Computed values

Calculations on a neutral Ti vacancy defect (next to 4 Co, 4 Ru and 6 Ti) in CoMoRuTi3 (P4mm, No. 99) (24-atom simulation cell, with respect to the elemental phases) with GGA-PBEsol yield a defect formation enthalpy ΔHf of 3.89 eV.
Calculations on the (110) surface of CaIn2Ni2 (C2/m, No. 12) (11.1 Å thick layer) with HSE yield a calculated bandgap of 0.00 eV.
Calculations on SbTeTi (Immm, No. 71) with r²SCAN yield a formation energy from the elements of -0.59 eV/atom.
Calculations on the (010) surface of Nb2O6Sc (P21/c, No. 14) (9.5 Å thick layer) with r²SCAN yield an ionisation energy of 4.71 eV.
Calculations on the (110) surface of MoTa3W4 (P4/mmm, No. 123) (9.0 Å thick layer) with GGA-PBEsol (remark: doubtful) yield a density of electronic states g(E) within roughly 0.2 eV on either side of the Fermi level of 0.741 states/eV per atom.
With PET-OMat-S (machine-learned potential), we obtain for Pb substituting for Ga (site 1 of 4) in Ga6P5Sb (Cm) (1 in 18) a substitution energy E_sub of 1.19 eV.
Calculations on the (100) surface of AlAsIn2Sb2 (I-4m2, No. 119) (6.6 Å thick layer) with MS-B86bl yield an electron affinity of 4.46 eV.
Calculations on the (10-10) surface of ordered W1.5Mo1.5Al (R32, No. 155) (8.1 Å thick layer) with GGA-PBEsol yield an electron work function of 4.41 eV.
Calculations on AgCu2In2Sn (P-4m2, No. 115) with GGA-PBEsol yield an atomic volume of 19.6 Å^3/atom.
With GGA-PBEsol, we obtain for the (010) surface of TiTaAl4 (Cmcm) (12.2 Å film) a surface formation energy of 1.92 J m⁻².
With r²SCAN+SOC, we obtain for Pb substituting for Pt (site 2 of 2) in Al9Cu4Pt2 (R3, No. 146) (substituted fraction x = 1/4) a density of electronic states g(E) within roughly 0.4 eV on either side of the Fermi level of 0.258 states/eV per atom.
Calculations on the (010) surface of BiMnSe3 (P21/m, No. 11) (5.5 Å thick layer) with HSE yield a density of electronic states g(E) within roughly 0.2 eV on either side of the Fermi level of 0.136 states/eV per atom, a spin polarisation in the vicinity of the Fermi level of 88.53 % and a maximum site-projected spin moment of 3.866 Bohr magnetons.
With DFT-LDA, we obtain for the (10-10) surface of Mg6In2Ga (P-62m) (13.9 Å film) an electron work function of 4.16 eV.
Calculations on Bi2Ga2Sn (I4/mmm, No. 139) with MACE-MPA-0 (machine-learned potential) yield a formation energy from the elements of 0.08 eV/atom.
Calculations on the (010) surface of Y5HfN6 (C2/m) (5.1 Å film) with r²SCAN+D3(BJ)-ATM yield a surface formation energy of 2.65 J m⁻².
Calculations on Co substituting for Ge in hexagonal Fe3Ge (substituted fraction x = 1/6) with GGA-PBEsol (remark: doubtful) yield a total spin magnetic moment of the cell of 35.68 Bohr magnetons.
Calculations on Se substituting for Cu in stannite copper zinc germanium sulfide (substituted fraction x = 1/8) with r²SCAN (remark: doubtful) yield a total spin magnetic moment of the cell of 0.333 Bohr magnetons and a maximum site-projected spin moment of 0.079 Bohr magnetons.
With PET-OMat-S (machine-learned potential), we obtain for Ba2GeTe4 (P21/m, No. 11) a bulk modulus B of 20 GPa.
Calculations on Co substituting for Ni in nickel aluminate (Fd-3m, No. 227) (dopant: Co, 25%) with r²SCAN (remark: doubtful: the cells may differ in a second way, such as a distortion that only some of them made, so their differences needn't come from the stated change) yield a density of electronic states g(E) within roughly 0.4 eV on either side of the Fermi level of 0.110 states/eV per atom.
With MS-B86bl, we obtain for a neutral Nb vacancy defect in NbRu2Ti (P4/mmm, No. 123) (32 atoms per supercell) a density of electronic states g(E) within roughly 0.4 eV on either side of the Fermi level of 0.529 states/eV per atom.
Calculations on chalcopyrite zinc germanium nitride with r²SCAN (remark: doubtful: two programs disagree under PBEsol) yield a formation energy from the elements of -0.37 eV/atom.
Calculations on the (10-10) surface of MgRh3Y2 (P-3m1, No. 164) (12.1 Å thick layer) with r²SCAN yield a calculated bandgap of 0.00 eV.
Calculations on a 2D sheet of ClHgTe (P-1, No. 2) (3-layer) with mBEEF yield a hole conductivity effective mass (directional harmonic mean) of 0.247 m_0.
With r²SCAN, we obtain for Pb substituting for Ga in Ca3Ga2P4 (C2/c, No. 15) (dopant: Pb, 25%) a lattice parameter a of 12.68 Å, a b-axis length of 9.978 Å, a cell parameter along the c axis of 6.724 Å, a ⟨dNN⟩ (dopant site, 4-fold coordination) of 2.689 Å and a per-atom volume change ΔV/V0 of 5.912 %.